First-principles data

We ran r2SCAN on orthorhombic Li3SbS4 [Pmn2_1] and found that its D_calc is 2.56 g cm⁻³, its energy above the lowest-energy combination of other phases is -29 meV/atom and its cohesive energy of the solid is 3.37 eV/atom.
We ran r2SCAN on tetragonal PrThN2 [P4/mmm] and found that its D_calc is 9.56 g cm⁻³, its energy above the lowest-energy combination of other phases is 36 meV/atom and its density of states at the Fermi energy is 0.27 per eV per atom.
When NdLuO3 [Pnma] is calculated with HSE06 (remark: 4f levels left out), the theoretical minimum direct energy gap is 6.16 eV and the bandgap calculated with spin–orbit coupling (SOC) is 6.02 eV.
We ran r2SCAN+rVV10 on the (10-11) trigonal CaAs2O6 surface [P-31m] (remark: about 0.6 eV less on a face of like energy) and found that its χ (semilocal DFT) is 3.75 eV and its ionization potential (semilocal DFT) is 8.26 eV.